Relaxed structures from a DFT study of Si2H6 adsorbed on Si-terminated tetragonal MoSi2(112) precovered with 2.4 (CH3)3CN per nm²

They can include metastable forms and reference structures, such as a clean host or a free molecule. Learned potentials proposed many of the starting structures, and made any amorphous part.

A slab (C16H42Mo32N4Si82), relaxed in rev-vdW-DF2 with the first 64 atoms held:
176
Lattice="12.8556 0 0 -0.0108 12.8556 0 0 0 30" pbc="T T F"
Si 0.033 0.033 6
Si 6.461 0.033 6
Si 3.244 3.247 6
Si 9.672 3.247 6
Si 0.028 6.461 6
Si 6.456 6.461 6
Si 3.239 9.675 6
Si 9.667 9.675 6
Si 4.03 0.817 6.673
Si 10.458 0.817 6.673
Si 0.814 4.031 6.673
Si 7.242 4.031 6.673
Si 4.025 7.245 6.673
Si 10.453 7.245 6.673
Si 0.808 10.459 6.673
Si 7.236 10.459 6.673
Mo 1.63 1.631 7.321
Mo 8.058 1.631 7.321
Mo 4.841 4.845 7.321
Mo 11.269 4.845 7.321
Mo 1.624 8.059 7.321
Mo 8.052 8.059 7.321
Mo 4.836 11.273 7.321
Mo 11.263 11.273 7.321
Si 5.657 2.445 7.968
Si 12.085 2.445 7.968
Si 2.44 5.659 7.968
Si 8.868 5.659 7.968
Si 5.652 8.873 7.968
Si 12.079 8.873 7.968
Si 2.435 12.087 7.968
Si 8.863 12.087 7.968
Si 0.015 0.015 8.641
Si 6.443 0.015 8.641
Si 3.226 3.229 8.641
Si 9.654 3.229 8.641
Si 0.01 6.443 8.641
Si 6.438 6.443 8.641
Si 3.221 9.657 8.641
Si 9.649 9.657 8.641
Mo 4.042 0.829 9.289
Mo 10.47 0.829 9.289
Mo 0.826 4.043 9.289
Mo 7.253 4.043 9.289
Mo 4.037 7.257 9.289
Mo 10.465 7.257 9.289
Mo 0.82 10.471 9.289
Mo 7.248 10.471 9.289
Si 1.642 1.643 9.937
Si 8.069 1.643 9.937
Si 4.853 4.857 9.937
Si 11.281 4.857 9.937
Si 1.636 8.071 9.937
Si 8.064 8.071 9.937
Si 4.847 11.285 9.937
Si 11.275 11.285 9.937
Si 5.639 2.427 10.609
Si 12.066 2.427 10.609
Si 2.422 5.641 10.609
Si 8.85 5.641 10.609
Si 5.633 8.855 10.609
Si 12.061 8.855 10.609
Si 2.417 12.069 10.609
Si 8.845 12.069 10.609
Mo 0.022 0.019 11.291
Mo 6.45 0.019 11.29
Mo 3.231 3.232 11.285
Mo 9.659 3.232 11.285
Mo 0.017 6.447 11.291
Mo 6.445 6.447 11.29
Mo 3.226 9.66 11.285
Mo 9.654 9.66 11.287
Si 4.026 0.802 11.862
Si 10.454 0.802 11.863
Si 0.81 4.041 11.879
Si 7.239 4.042 11.88
Si 4.021 7.23 11.86
Si 10.449 7.23 11.864
Si 0.805 10.469 11.88
Si 7.233 10.469 11.88
Si 1.63 1.592 12.635
Si 8.057 1.592 12.635
Si 1.624 8.02 12.636
Si 8.053 8.02 12.636
Si 4.802 4.843 12.699
Si 11.23 4.842 12.701
Si 4.795 11.269 12.699
Si 11.223 11.27 12.7
Mo 5.637 2.426 13.161
Mo 12.065 2.425 13.161
Mo 2.409 5.622 13.191
Mo 8.837 5.623 13.192
Mo 5.633 8.852 13.161
Mo 12.06 8.853 13.162
Mo 2.404 12.051 13.193
Mo 8.83 12.051 13.192
Si 6.258 0.075 13.855
Si 12.687 0.074 13.86
Si 3.257 3.223 13.888
Si 9.685 3.223 13.889
Si 6.26 6.501 13.858
Si 12.683 6.503 13.862
Si 3.251 9.648 13.888
Si 9.68 9.651 13.893
Si 3.949 0.842 14.38
Si 10.378 0.839 14.382
Si 0.925 3.779 14.37
Si 7.354 3.782 14.37
Si 3.953 7.26 14.372
Si 10.373 7.267 14.382
Si 0.919 10.21 14.371
Si 7.347 10.212 14.371
N 0.891 5.523 14.939
N 7.315 5.525 14.943
N 0.879 11.954 14.943
N 7.303 11.956 14.94
H 8.492 1.238 16.234
H 2.123 7.634 16.195
H 8.483 7.668 16.237
H 2.097 1.214 16.257
H 0.327 1.434 16.36
H 6.721 1.437 16.359
C 1 5.783 16.433
C 7.408 5.783 16.438
H 0.36 7.871 16.362
H 6.71 7.85 16.358
C 0.968 12.207 16.44
C 7.389 12.218 16.436
H 3.108 5.235 16.509
H 9.531 5.299 16.526
H 3.078 11.673 16.529
H 9.506 11.708 16.53
C 1.175 0.839 16.73
C 7.581 0.853 16.72
H 5.242 5.846 16.673
H 11.691 5.904 16.681
C 1.216 7.27 16.705
C 7.575 7.275 16.722
H 5.222 12.299 16.663
H 11.657 12.319 16.668
H 12.318 10.671 16.849
H 2.001 3.893 16.906
H 8.461 3.919 16.895
H 5.94 4.216 16.875
H 12.35 4.258 16.881
H 1.977 10.321 16.911
H 8.418 10.346 16.909
H 5.907 10.663 16.864
C 2.165 4.979 17.013
C 8.592 5.008 17.019
C 2.133 11.408 17.026
C 8.562 11.434 17.024
C 6.101 5.288 17.076
C 12.539 5.325 17.081
C 6.076 11.733 17.068
C 12.503 11.736 17.067
H 10.987 8.412 17.444
H 1.258 0.994 17.818
H 7.675 1.011 17.806
H 1.349 7.43 17.787
H 7.663 7.435 17.808
H 2.266 5.201 18.087
H 8.678 5.218 18.096
H 2.225 11.622 18.102
H 8.648 11.65 18.1
H 6.131 5.439 18.167
H 12.581 5.475 18.171
H 6.103 11.882 18.159
H 12.531 11.872 18.16
Si 10.736 8.452 18.918
H 9.865 9.626 19.227
H 10.005 7.21 19.314
H 0.761 9.673 19.634
H 0.603 7.314 20.161
Si 12.714 8.61 20.169
H 12.38 8.942 21.587

A slab (C16H42Mo32N4Si82), relaxed in rev-vdW-DF2 with the first 64 atoms held:
176
Lattice="12.8556 0 0 -0.0108 12.8556 0 0 0 30" pbc="T T F"
Si 0.033 0.033 6
Si 6.461 0.033 6
Si 3.244 3.247 6
Si 9.672 3.247 6
Si 0.028 6.461 6
Si 6.456 6.461 6
Si 3.239 9.675 6
Si 9.667 9.675 6
Si 4.03 0.817 6.673
Si 10.458 0.817 6.673
Si 0.814 4.031 6.673
Si 7.242 4.031 6.673
Si 4.025 7.245 6.673
Si 10.453 7.245 6.673
Si 0.808 10.459 6.673
Si 7.236 10.459 6.673
Mo 1.63 1.631 7.321
Mo 8.058 1.631 7.321
Mo 4.841 4.845 7.321
Mo 11.269 4.845 7.321
Mo 1.624 8.059 7.321
Mo 8.052 8.059 7.321
Mo 4.836 11.273 7.321
Mo 11.263 11.273 7.321
Si 5.657 2.445 7.968
Si 12.085 2.445 7.968
Si 2.44 5.659 7.968
Si 8.868 5.659 7.968
Si 5.652 8.873 7.968
Si 12.079 8.873 7.968
Si 2.435 12.087 7.968
Si 8.863 12.087 7.968
Si 0.015 0.015 8.641
Si 6.443 0.015 8.641
Si 3.226 3.229 8.641
Si 9.654 3.229 8.641
Si 0.01 6.443 8.641
Si 6.438 6.443 8.641
Si 3.221 9.657 8.641
Si 9.649 9.657 8.641
Mo 4.042 0.829 9.289
Mo 10.47 0.829 9.289
Mo 0.826 4.043 9.289
Mo 7.253 4.043 9.289
Mo 4.037 7.257 9.289
Mo 10.465 7.257 9.289
Mo 0.82 10.471 9.289
Mo 7.248 10.471 9.289
Si 1.642 1.643 9.937
Si 8.069 1.643 9.937
Si 4.853 4.857 9.937
Si 11.281 4.857 9.937
Si 1.636 8.071 9.937
Si 8.064 8.071 9.937
Si 4.847 11.285 9.937
Si 11.275 11.285 9.937
Si 5.639 2.427 10.609
Si 12.066 2.427 10.609
Si 2.422 5.641 10.609
Si 8.85 5.641 10.609
Si 5.633 8.855 10.609
Si 12.061 8.855 10.609
Si 2.417 12.069 10.609
Si 8.845 12.069 10.609
Mo 0.022 0.019 11.292
Mo 6.45 0.019 11.291
Mo 3.231 3.232 11.285
Mo 9.659 3.232 11.286
Mo 0.017 6.447 11.29
Mo 6.445 6.447 11.29
Mo 3.226 9.659 11.284
Mo 9.654 9.66 11.285
Si 4.026 0.803 11.863
Si 10.454 0.803 11.866
Si 0.811 4.041 11.882
Si 7.239 4.042 11.881
Si 4.021 7.229 11.861
Si 10.449 7.229 11.861
Si 0.805 10.47 11.878
Si 7.233 10.469 11.879
Si 1.63 1.593 12.637
Si 8.057 1.592 12.636
Si 1.625 8.019 12.634
Si 8.052 8.02 12.635
Si 4.802 4.842 12.7
Si 11.23 4.842 12.701
Si 4.795 11.269 12.698
Si 11.224 11.271 12.699
Mo 5.637 2.426 13.161
Mo 12.066 2.426 13.162
Mo 2.409 5.623 13.192
Mo 8.837 5.623 13.193
Mo 5.632 8.852 13.16
Mo 12.06 8.853 13.16
Mo 2.405 12.05 13.191
Mo 8.83 12.051 13.191
Si 6.258 0.075 13.857
Si 12.688 0.075 13.862
Si 3.256 3.223 13.89
Si 9.687 3.221 13.892
Si 6.257 6.501 13.858
Si 12.681 6.504 13.856
Si 3.253 9.649 13.887
Si 9.68 9.653 13.889
Si 3.948 0.844 14.382
Si 10.38 0.836 14.387
Si 0.923 3.785 14.376
Si 7.354 3.782 14.373
Si 3.951 7.262 14.378
Si 10.371 7.271 14.378
Si 0.923 10.207 14.364
Si 7.348 10.21 14.367
N 0.889 5.533 14.939
N 7.314 5.527 14.943
N 0.883 11.948 14.939
N 7.303 11.951 14.94
H 2.05 1.234 16.233
H 8.482 1.234 16.243
H 2.115 7.649 16.243
H 8.479 7.674 16.226
H 0.347 7.885 16.342
H 0.278 1.405 16.385
H 6.709 1.42 16.356
C 0.98 5.798 16.434
C 7.408 5.787 16.438
H 6.707 7.855 16.371
C 0.98 12.195 16.436
C 7.391 12.206 16.437
H 3.084 5.242 16.536
H 9.53 5.299 16.519
H 3.104 11.718 16.509
H 9.512 11.717 16.529
H 11.669 5.928 16.647
C 1.152 0.83 16.73
C 7.571 0.842 16.724
H 5.241 5.843 16.675
C 1.19 7.285 16.717
C 7.577 7.279 16.722
H 11.668 12.235 16.673
H 5.225 12.275 16.667
H 1.967 3.904 16.918
H 8.458 3.924 16.896
H 5.947 4.217 16.881
H 12.318 4.28 16.859
H 2.043 10.335 16.888
H 8.439 10.34 16.897
H 5.918 10.642 16.863
H 12.385 10.612 16.866
C 2.135 4.989 17.029
C 8.592 5.012 17.017
C 2.17 11.424 17.01
C 8.572 11.428 17.021
C 6.103 5.29 17.079
C 12.509 5.346 17.061
C 6.082 11.712 17.07
C 12.535 11.684 17.073
H 10.764 2.399 17.425
H 1.262 0.983 17.815
H 7.652 1 17.81
H 1.272 7.443 17.804
H 7.682 7.438 17.807
H 2.223 5.208 18.104
H 8.682 5.223 18.094
H 2.262 11.636 18.086
H 8.656 11.639 18.098
H 6.133 5.444 18.169
H 12.532 5.505 18.15
H 12.563 11.829 18.164
H 6.109 11.859 18.16
Si 10.599 2.06 18.872
H 10.599 0.574 19.017
H 9.275 2.572 19.342
H 0.791 2.771 19.589
Si 12.3 2.984 20.199
H 12.094 4.452 20.382
H 12.286 2.342 21.549

A slab (C16H42Mo32N4Si82), relaxed in rev-vdW-DF2 with the first 64 atoms held:
176
Lattice="12.8556 0 0 -0.0108 12.8556 0 0 0 30" pbc="T T F"
Si 0.033 0.033 6
Si 6.461 0.033 6
Si 3.244 3.247 6
Si 9.672 3.247 6
Si 0.028 6.461 6
Si 6.456 6.461 6
Si 3.239 9.675 6
Si 9.667 9.675 6
Si 4.03 0.817 6.673
Si 10.458 0.817 6.673
Si 0.814 4.031 6.673
Si 7.242 4.031 6.673
Si 4.025 7.245 6.673
Si 10.453 7.245 6.673
Si 0.808 10.459 6.673
Si 7.236 10.459 6.673
Mo 1.63 1.631 7.321
Mo 8.058 1.631 7.321
Mo 4.841 4.845 7.321
Mo 11.269 4.845 7.321
Mo 1.624 8.059 7.321
Mo 8.052 8.059 7.321
Mo 4.836 11.273 7.321
Mo 11.263 11.273 7.321
Si 5.657 2.445 7.968
Si 12.085 2.445 7.968
Si 2.44 5.659 7.968
Si 8.868 5.659 7.968
Si 5.652 8.873 7.968
Si 12.079 8.873 7.968
Si 2.435 12.087 7.968
Si 8.863 12.087 7.968
Si 0.015 0.015 8.641
Si 6.443 0.015 8.641
Si 3.226 3.229 8.641
Si 9.654 3.229 8.641
Si 0.01 6.443 8.641
Si 6.438 6.443 8.641
Si 3.221 9.657 8.641
Si 9.649 9.657 8.641
Mo 4.042 0.829 9.289
Mo 10.47 0.829 9.289
Mo 0.826 4.043 9.289
Mo 7.253 4.043 9.289
Mo 4.037 7.257 9.289
Mo 10.465 7.257 9.289
Mo 0.82 10.471 9.289
Mo 7.248 10.471 9.289
Si 1.642 1.643 9.937
Si 8.069 1.643 9.937
Si 4.853 4.857 9.937
Si 11.281 4.857 9.937
Si 1.636 8.071 9.937
Si 8.064 8.071 9.937
Si 4.847 11.285 9.937
Si 11.275 11.285 9.937
Si 5.639 2.427 10.609
Si 12.066 2.427 10.609
Si 2.422 5.641 10.609
Si 8.85 5.641 10.609
Si 5.633 8.855 10.609
Si 12.061 8.855 10.609
Si 2.417 12.069 10.609
Si 8.845 12.069 10.609
Mo 0.022 0.019 11.291
Mo 6.45 0.019 11.291
Mo 3.231 3.232 11.285
Mo 9.659 3.232 11.286
Mo 0.017 6.446 11.291
Mo 6.444 6.447 11.29
Mo 3.226 9.66 11.284
Mo 9.654 9.66 11.285
Si 4.027 0.803 11.861
Si 10.454 0.802 11.864
Si 0.811 4.041 11.881
Si 7.238 4.042 11.881
Si 4.021 7.23 11.864
Si 10.449 7.23 11.862
Si 0.805 10.47 11.879
Si 7.233 10.469 11.88
Si 1.63 1.592 12.636
Si 8.058 1.593 12.636
Si 1.624 8.019 12.634
Si 8.052 8.02 12.635
Si 4.801 4.842 12.7
Si 11.229 4.841 12.7
Si 4.797 11.27 12.698
Si 11.225 11.27 12.701
Mo 5.638 2.425 13.162
Mo 12.066 2.425 13.162
Mo 2.409 5.623 13.193
Mo 8.836 5.623 13.191
Mo 5.632 8.853 13.16
Mo 12.06 8.852 13.16
Mo 2.405 12.05 13.191
Mo 8.831 12.051 13.192
Si 6.262 0.075 13.858
Si 12.69 0.074 13.862
Si 3.256 3.222 13.889
Si 9.685 3.223 13.892
Si 6.25 6.503 13.857
Si 12.684 6.502 13.86
Si 3.253 9.65 13.887
Si 9.68 9.65 13.889
Si 3.954 0.837 14.377
Si 10.38 0.838 14.383
Si 0.925 3.781 14.373
Si 7.352 3.784 14.373
Si 3.945 7.269 14.385
Si 10.375 7.266 14.378
Si 0.922 10.207 14.366
Si 7.348 10.21 14.369
N 0.886 5.525 14.944
N 7.312 5.531 14.938
N 0.887 11.949 14.939
N 7.307 11.953 14.943
H 2.124 1.199 16.245
H 8.489 1.235 16.243
H 2.041 7.673 16.234
H 8.511 7.669 16.225
H 0.357 1.429 16.358
H 6.717 1.423 16.368
C 0.979 5.781 16.441
C 7.415 5.795 16.431
H 0.268 7.845 16.377
H 6.74 7.871 16.353
C 0.989 12.199 16.435
C 7.397 12.207 16.439
H 3.102 5.301 16.522
H 9.528 5.268 16.48
H 3.098 11.656 16.51
H 9.518 11.717 16.532
C 1.204 0.829 16.725
C 7.58 0.843 16.728
H 11.667 5.833 16.681
H 5.252 5.886 16.694
C 1.141 7.274 16.728
C 7.599 7.286 16.713
H 5.231 12.277 16.67
H 11.68 12.308 16.676
H 2.037 3.921 16.9
H 8.438 3.925 16.919
H 5.932 4.245 16.874
H 12.377 4.206 16.867
H 1.994 10.31 16.9
H 8.444 10.339 16.893
H 5.923 10.645 16.87
H 12.343 10.662 16.854
C 2.167 5.01 17.02
C 8.596 5.014 17.006
C 2.156 11.395 17.013
C 8.577 11.427 17.021
C 6.109 5.313 17.082
C 12.531 5.277 17.078
C 6.088 11.715 17.074
C 12.528 11.727 17.07
H 10.632 2.381 17.427
H 1.294 0.986 17.811
H 7.669 0.999 17.815
H 1.243 7.431 17.813
H 7.697 7.446 17.799
H 2.256 5.223 18.096
H 8.711 5.26 18.072
H 2.254 11.612 18.088
H 8.66 11.633 18.099
H 12.562 5.419 18.17
H 6.155 5.455 18.173
H 6.116 11.864 18.165
H 12.563 11.862 18.162
Si 10.793 2.003 18.864
H 10.458 0.555 19.019
H 12.222 2.199 19.259
H 7.981 3.144 19.886
Si 9.416 3.258 20.286
H 9.799 4.702 20.273
H 9.557 2.751 21.684

A slab (C16H42Mo32N4Si82), relaxed in rev-vdW-DF2 with the first 64 atoms held:
176
Lattice="12.8556 0 0 -0.0108 12.8556 0 0 0 30" pbc="T T F"
Si 0.033 0.033 6
Si 6.461 0.033 6
Si 3.244 3.247 6
Si 9.672 3.247 6
Si 0.028 6.461 6
Si 6.456 6.461 6
Si 3.239 9.675 6
Si 9.667 9.675 6
Si 4.03 0.817 6.673
Si 10.458 0.817 6.673
Si 0.814 4.031 6.673
Si 7.242 4.031 6.673
Si 4.025 7.245 6.673
Si 10.453 7.245 6.673
Si 0.808 10.459 6.673
Si 7.236 10.459 6.673
Mo 1.63 1.631 7.321
Mo 8.058 1.631 7.321
Mo 4.841 4.845 7.321
Mo 11.269 4.845 7.321
Mo 1.624 8.059 7.321
Mo 8.052 8.059 7.321
Mo 4.836 11.273 7.321
Mo 11.263 11.273 7.321
Si 5.657 2.445 7.968
Si 12.085 2.445 7.968
Si 2.44 5.659 7.968
Si 8.868 5.659 7.968
Si 5.652 8.873 7.968
Si 12.079 8.873 7.968
Si 2.435 12.087 7.968
Si 8.863 12.087 7.968
Si 0.015 0.015 8.641
Si 6.443 0.015 8.641
Si 3.226 3.229 8.641
Si 9.654 3.229 8.641
Si 0.01 6.443 8.641
Si 6.438 6.443 8.641
Si 3.221 9.657 8.641
Si 9.649 9.657 8.641
Mo 4.042 0.829 9.289
Mo 10.47 0.829 9.289
Mo 0.826 4.043 9.289
Mo 7.253 4.043 9.289
Mo 4.037 7.257 9.289
Mo 10.465 7.257 9.289
Mo 0.82 10.471 9.289
Mo 7.248 10.471 9.289
Si 1.642 1.643 9.937
Si 8.069 1.643 9.937
Si 4.853 4.857 9.937
Si 11.281 4.857 9.937
Si 1.636 8.071 9.937
Si 8.064 8.071 9.937
Si 4.847 11.285 9.937
Si 11.275 11.285 9.937
Si 5.639 2.427 10.609
Si 12.066 2.427 10.609
Si 2.422 5.641 10.609
Si 8.85 5.641 10.609
Si 5.633 8.855 10.609
Si 12.061 8.855 10.609
Si 2.417 12.069 10.609
Si 8.845 12.069 10.609
Mo 0.022 0.019 11.291
Mo 6.45 0.019 11.291
Mo 3.231 3.232 11.285
Mo 9.659 3.232 11.286
Mo 0.017 6.446 11.291
Mo 6.444 6.447 11.29
Mo 3.226 9.66 11.284
Mo 9.654 9.66 11.285
Si 4.026 0.803 11.863
Si 10.454 0.802 11.865
Si 0.81 4.041 11.881
Si 7.238 4.042 11.881
Si 4.021 7.23 11.863
Si 10.449 7.229 11.862
Si 0.805 10.47 11.879
Si 7.233 10.47 11.879
Si 1.629 1.592 12.636
Si 8.058 1.592 12.636
Si 1.625 8.019 12.634
Si 8.052 8.02 12.635
Si 4.801 4.842 12.7
Si 11.229 4.842 12.701
Si 4.796 11.27 12.698
Si 11.224 11.271 12.7
Mo 5.638 2.426 13.162
Mo 12.066 2.425 13.162
Mo 2.408 5.623 13.193
Mo 8.837 5.623 13.191
Mo 5.632 8.853 13.16
Mo 12.06 8.853 13.16
Mo 2.405 12.05 13.191
Mo 8.83 12.051 13.192
Si 6.26 0.075 13.858
Si 12.69 0.074 13.862
Si 3.256 3.223 13.89
Si 9.686 3.221 13.892
Si 6.252 6.502 13.857
Si 12.683 6.503 13.86
Si 3.253 9.649 13.887
Si 9.68 9.652 13.889
Si 3.949 0.843 14.38
Si 10.381 0.835 14.385
Si 0.923 3.783 14.374
Si 7.353 3.783 14.373
Si 3.949 7.264 14.383
Si 10.373 7.269 14.377
Si 0.923 10.207 14.365
Si 7.347 10.21 14.368
N 0.886 5.528 14.944
N 7.313 5.529 14.939
N 0.886 11.948 14.939
N 7.306 11.953 14.942
H 2.068 1.228 16.235
H 8.497 1.23 16.246
H 2.086 7.655 16.243
H 8.474 7.688 16.212
H 0.296 1.41 16.37
H 6.725 1.425 16.363
C 0.982 5.786 16.44
C 7.417 5.795 16.432
H 0.315 7.863 16.363
H 6.702 7.858 16.365
C 0.985 12.197 16.435
C 7.396 12.207 16.438
H 3.095 5.261 16.523
H 9.539 5.306 16.474
H 3.107 11.711 16.507
H 9.516 11.708 16.53
C 1.164 0.832 16.726
C 7.584 0.842 16.727
H 5.253 5.839 16.694
H 11.673 5.889 16.685
C 1.171 7.275 16.726
C 7.577 7.288 16.712
H 11.674 12.243 16.673
H 5.231 12.288 16.672
H 2.001 3.905 16.909
H 8.476 3.942 16.908
H 5.969 4.216 16.889
H 12.343 4.244 16.857
H 2.041 10.334 16.89
H 8.435 10.335 16.895
H 12.386 10.619 16.865
H 5.915 10.651 16.865
C 2.154 4.992 17.023
C 8.613 5.032 17.001
C 2.173 11.422 17.009
C 8.574 11.423 17.021
C 6.122 5.289 17.087
C 12.523 5.308 17.076
C 6.085 11.72 17.072
C 12.539 11.691 17.073
H 10.628 2.42 17.426
H 1.263 0.989 17.811
H 7.668 0.997 17.815
H 1.263 7.432 17.813
H 7.687 7.449 17.797
H 2.248 5.209 18.098
H 8.727 5.276 18.067
H 2.267 11.636 18.085
H 8.659 11.63 18.098
H 6.165 5.442 18.177
H 12.56 5.442 18.169
H 12.568 11.835 18.164
H 6.115 11.865 18.163
Si 10.761 2.018 18.859
H 10.512 0.549 18.969
H 12.159 2.292 19.311
H 7.848 2.999 19.762
Si 9.252 3.148 20.253
H 9.573 4.605 20.334
H 9.33 2.577 21.632
